We ran PET-OMAD-S (machine-learned potential) on NaHClBr (space group Cm, monoclinic) (remark: without LO-TO splitting) and found that its highest zone-center phonon frequency is 1242 cm⁻¹.
When orthorhombic yttrium indium oxide is calculated with PBEsol, the lowest optical phonon at the zone centre (negative if imaginary) is 28.81 cm⁻¹, the mean electronic relative permittivity is 4.664 and the long-wavelength refractive index (mean over directions) is 2.160.
When PdNi₂W₃Ti₆ (space group Immm, orthorhombic) is calculated with HSE06, the volume is 14.8 Å³ per atom.
We ran WC on TaRu₄Ti₃ (space group Pmmm, orthorhombic) (remark: doubtful: it includes the strain energy of another functional's geometry) and found that its formation energy is -0.67 eV per atom.
We ran PET-OMAD-S (machine-learned potential) on Al₃Au₂ (space group P3̄m1, trigonal) and found that its formation energy is -0.35 eV per atom.
We ran rVV10 on VB2F8 (space group C2/m) and found that its volume is 12.2 Å³ per atom.
We ran r²SCAN on MgTi2O4 (space group Fd-3m) (+2% uniaxial strain along [001], other dimensions held) and found that its lowest optical phonon at the zone centre (negative if imaginary) is 182.4 cm⁻¹.
When PtSn₃S₆Se₂ (space group P3m1, trigonal) is calculated with TM (remark: doubtful: it includes the strain energy of another functional's geometry), the formation energy is -0.50 eV per atom.
When AlMo₂VN₄ (space group P3m1, trigonal) is calculated with HSE06, the density of states within about 0.2 eV of the Fermi level is 0.181 states/eV per atom.
We ran PBEsol on L12 Pt₃Fe (space group Pm3̄m, cubic) ((001) plane strained biaxially by +1.6%, remaining dimensions unchanged) (remark: not the ground state) and found that its density of states within about 0.2 eV of the Fermi level is 1.167 states/eV per atom, its mean Fermi velocity is 3.025 10⁵ m/s, its spin polarisation near the Fermi level is -41.42 %, its largest spin moment on one atom is 3.317 μB, its energy relative to the unstrained cell is 12.30 meV/atom and its mean in-plane stress, positive in tension is 8.240 GPa. Experiment gives unstrained Pt3Fe (Pm-3m) an ordered moment of 3.3 μB (for Fe).
We ran HSE06 on kesterite copper zinc germanium sulfide (space group I4̄, tetragonal) (+1.5% biaxial strain parallel to (110)) and found that its lowest optical phonon at the zone centre (negative if imaginary) is 74.19 cm⁻¹.
We ran LDA on BiGa₂As (space group R3m, rhombohedral) and found that its volume is 26.3 Å³ per atom.